Calculations on gaseous YCp3(NH2Me) with PBE0-D3(BJ) yield a smallest Y-C interatomic distance, central atom to ligand of 2.676 Å, a maximum Y-C distance between the central atom and its ligands of 2.752 Å, a d(Y-N), centre to ligand of 2.524 Å, a q_IAO of the central Y of 1.18 e and a q(Y) of the central atom from Bader analysis of 1.96 e.
With PBE0-D3(BJ), we obtain for gaseous YCp2(NEtMe) a smallest Y-C interatomic distance, central atom to ligand of 2.635 Å, a maximum Y-C distance between the central atom and its ligands of 2.652 Å, a d(Y-N), centre to ligand of 2.180 Å, a q_IAO of the central Y of 1.26 e and a q(Y) of the central atom from Bader analysis of 1.99 e.
With PBE0-D3(BJ), we obtain for gaseous Y(iPrCp)3 a smallest Y-C interatomic distance, central atom to ligand of 2.637 Å, a maximum Y-C distance between the central atom and its ligands of 2.720 Å, a q_IAO of the central Y of 1.23 e and a q(Y) of the central atom from Bader analysis of 1.94 e.
Calculations on gaseous Y(MeCp) (name: (methylcyclopentadienyl)yttrium) with ωB97X-D3(BJ) (remark: a ground state's spin is unsure) yield a shortest Y–C bond length (central atom to ligand) of 2.597 Å and a max. central atom-ligand distance d(Y-C) of 2.612 Å.
Calculations on gaseous Y(MeCp)2⁻ (singlet, anion of: bis(methylcyclopentadienyl)yttrium) with ωB97X-D3(BJ) yield a shortest Y–C bond length (central atom to ligand) of 2.654 Å, a max. central atom-ligand distance d(Y-C) of 2.659 Å and a MeCp-Y-MeCp angle of 129 degrees.